First-principles data

crystal; symmetry; system; theory; remark; result
AgYMg2; Cmcm, #63; Sc_{Y} defect, 1 in every 8 substituted; HISS; -; N(E) within ~0.4 eV of EF 0.500 states/eV per atom
La4Mg5Ca; P4/mmm, #123; -; SOGGA; -; N(E) within ~0.2 eV of EF 1.012 states/eV per atom
(100)-oriented AuSrP surface; Immm, #71; 8.6-Å-thick slab; r2SCAN; -; electron affinity 3.18 eV
VNb5; C2/m, #12; -; HSE06; doubtful: it includes the strain energy of another functional's geometry; ΔEf 0.04 eV/atom
Co3LuB2; P6/mmm, #191; Y_{Lu} defect, 1 in every 6 substituted; HSE06; -; N(E) within ~0.4 eV of EF 0.252 states/eV per atom
(010)-oriented VMg5O6 surface; C2/m, #12; 9.0-Å-thick slab; r2SCAN; -; work function Φ 3.26 eV
GaRhLa; P4/nmm, #129; H_{i}^0 defect, periodic cell with 24 atoms; HISS; -; N(E) within ~0.4 eV of EF 0.515 states/eV per atom
MoW3Au8; Imm2; -; PBEsol; -; ΔEf 0.35 eV/atom